DFT results

transition-state theory on r²SCAN+rVV10 predicts that the reaction Si-H* + BuSH → Si-SBu* + H2 (BuSH = butanethiol) on β-Si3N4(0001) with 6.0 Si-H and 6.0 NH per nm² (1.50 nm² cell, gas at 10 Pa) (remark: not checked against measurements) has a log10 of the pre-exponential factor for product desorption in s⁻¹ at 250 °C of 12.5 and a log10(k$_{des}$/s⁻¹) of the gaseous product at 250 °C of 12.9.